First-principles data

| formula | symmetry | system | theory | remark | weakest principal phosphorus-31 hyperfine coupling [MHz] | intermediate-magnitude principal value of the ³¹P hyperfine tensor [MHz] | largest-magnitude eigenvalue of A(³¹P) [MHz] |
|---|---|---|---|---|---|---|---|
| zinc-blende GaP | F-43m | Mn on Ga's site, charge 0, spin 2, about C3v symmetry, nucleus: P with 4 Ga at 2.35 to 2.36 Å, 5.95 Å from the atom with the most spin, mean of 6 alike | HSE06 | the isotropic part lacks core polarization | 4.10 | 4.38 | 5.75 |